Computed values

Sr(H2O)9²⁺ + Br⁻ = SrBr(H2O)6⁺ + 3 H2O (aqueous) / r2SCAN-D4/SMD//B3LYP-D4 with no outer waters (remark: the same calculation in ωB97M-V/SMD missed its lab check; the method's mean absolute error on like measurements is 10.1 log units) / log K for binding at 25 °C: 2.1
HCOOH* → CHOH* + O* on Mo(110) precovered with 2.7 N(CH3)2/nm², slab cell with a surface area of 1.12 nm² / r2SCAN+rVV10//rev-vdW-DF2 (remark: not checked against measurements) / reaction energy at infinite separation of the adsorbed species: -1.40 eV
gaseous InMe2(NCO), name: (isocyanato)dimethylindium / G0W0@ωB97X-D3(BJ)//ωB97X-D3(BJ) (remark: not checked against measurements) / EB of occupied level 2 (numbered from the HOMO, degenerate levels grouped): 10.3 eV / EB of occupied level 3 (numbered from the HOMO, degenerate levels grouped): 10.6 eV / EB of occupied level 4 (numbered from the HOMO, degenerate levels grouped): 12.1 eV / EB of occupied level 5 (numbered from the HOMO, degenerate levels grouped): 14.4 eV / EB of occupied level 6 (numbered from the HOMO, degenerate levels grouped): 14.8 eV / EB of occupied level 7 (numbered from the HOMO, degenerate levels grouped): 15.7 eV
clean monoclinic ZrO2(-111) slab, C atom (in CF; bonded to F, and to O and Zr of the surface) of reacted CF2 (split into CF (on O and Zr) and F (on Zr)), areal coverage of 0.75 per square nanometer / r2SCAN+rVV10 (remark: other products may be lower) / interatomic distance between bonded C and F atoms: 1.34 Å / C–O bond length to the surface: 1.23 Å / C–Zr bond length to the surface: 2.33 Å / height above the topmost non-hydrogen atom of the adsorbate-free surface: 0.9 Å
the reaction SiH3Cl* → SiH2Cl* + H* on Si-terminated CoSi2(111) precovered with 5.4 Co per nm², 1.12 nm² cell / optB88-vdW//rev-vdW-DF2 (remark: the same calculation in rev-vdW-DF2 missed its lab check on clean surfaces' barriers; an adsorbed state may be short-lived; it may split as it lands; DFT didn't follow the whole path; the top lies below the separated reactants or products) / Ea from the adsorbed reactant: -0.01 eV
rutile TiO2 (space group P42/mnm), Os on Ti's site, charge +3, spin 1/2, about D2h symmetry, nucleus: Os with 6 O at 1.84 to 1.88 Å, part of the defect and with the most spin / PBEsol on HSE06 geometries (remark: transition-metal guests' couplings missed their lab check; much of the isotropic part may be the PAW potential's error; the PAW potential made test molecules' isotropic parts too large; the orbital term is left out, and may be large; the isotropic part lacks core polarization) / isotropic hyperfine parameter a of ¹⁸⁹Os: -199 MHz
gas-phase ion-pair formation e⁻ + PMe2(tBu) → PMe(tBu)⁺ + CH3⁻ + e⁻ / ωB97M-V//ωB97X-D3(BJ) (remark: not checked against measurements) / reaction threshold energy from thermochemistry at 0 K: 10.28 eV
fluorinated MgO(111), with 13.1 bridging F per nm², band of the antisymmetric Mg-F stretch of F bonded to three Mg (mixed with the Mg-F stretch of F bonded to three Mg; motion of the slab's own bonds; 15 modes per cell), 0.9 nm² per periodic cell / PBEsol (remark: such values missed their lab check in r2SCAN+rVV10) / harmonic vibrational frequency (intensity-weighted average): 400 1/cm
Si(100)-(2×1) with one NH2 and one H on each dimer (NH2 all on the same side of the row) and adsorbed GeH4, coverage 0.85 × 10¹⁴ cm⁻², molecular state / r2SCAN+rVV10 (remark: not checked against measurements) / E_slab+ads − E_slab − E_ads,free: -0.19 eV
Ti(0001) (clean surface), ordered monolayer of the phosphonic acid C10H6F17O3P (R-PO(OH)2 → RPO3H* + ½ H2, R = 1H,1H,2H,2H-perfluorodecyl), molecular coverage 2.25 nm⁻², 1 per periodic cell / r2SCAN+rVV10 on rev-vdW-DF2 geometries (remark: not checked against measurements; r2SCAN+rVV10's magnetism here may be an artefact) / work function of the surface without the monolayer: 4.63 eV
anatase TiO2 with 1 Gd for Ti and 1 Ta for Ti in 16 formula units, lowest arrangement found, stress-free, space group P1, the ideal anatase cell's axes a ≤ b / LDA (remark: not checked against measurements; the cell is polar, so this may be a frozen ferroelectric's response; includes local shifts around the defects) / ionic polarization calculated from formal charges: 3.2 μC cm⁻²
CuAl intermetallic (space group #12), random distribution of N on the Cu sublattice, c = 6.0/100 per lattice site, or 12% relative to Cu sites only / LDA on PBEsol geometries (remark: the lattice partly rebuilt itself on relaxing) / g(EF), electronic density of states per atom at the Fermi level: 0.25 states/(eV atom)
In(OH)2(H2O)-AsH2 + Br2 reaction in water (In–As bond oxidation, cluster model of InAs), 1 M etchant, +3 explicit H2O, multi-step oxidation / ωB97M-V/C-PCM//B3LYP-D4 (remark: this method missed its lab check; no saddle was found, so a constrained structure stands in for it; includes the metal's uptake of water; the metal may hold too few waters) / Gibbs energy of TS-1 relative to the free reactants, As-Br forms and Br-Br breaks, at 25 °C: -11.2 kJ mol⁻¹
ZnSe (F-43m) with Al on 3.12% of the Zn sites (6.9×10²⁰ cm⁻³), periodic array of neutral dopants, at the undoped r2SCAN lattice, no spin-orbit coupling / HSE06 on r2SCAN geometries (remark: this method missed its lab check; the sampled k-points may miss some valleys) / Fermi energy EF above the valence-band maximum (VBM): 3.519 eV / energy upshift ΔE of the fundamental absorption edge: 1.269 eV / m*_opt (electrons): 0.369 m0 / bare free-carrier plasmon energy: 1.60 eV
cubic Y2O3 (space group Ia-3), F on O's site next to a vacancy of O, in the lowest form on its migration path / r2SCAN (remark: the pair may not be bound; a rival form or path lies close; not checked against measurements) / minimum principal component of the elastic dipole tensor, charge state +3, Fermi level at the valence band maximum (positive for expansion): 1.8 eV / elastic dipole tensor, middle principal component, q = +3, EF at VBM, positive if the defect expands the lattice: 5.5 eV / maximum eigenvalue of the elastic dipole tensor Pij for q = +3 and EF = E_VBM (positive = expansive): 7.0 eV
Sc/Mo co-doped orthorhombic Pbcn HfO2 with 12.5% Sc and 6.25% Mo on the cation sites, σ = 0, single SQS configuration, Hf26Sc4Mo2O64 / LDA (remark: not checked against measurements) / minimum pseudocubic lattice parameter: 4.857 Å / middle pseudocubic lattice parameter: 5.134 Å / long-axis lattice parameter of the pseudocubic cell: 5.644 Å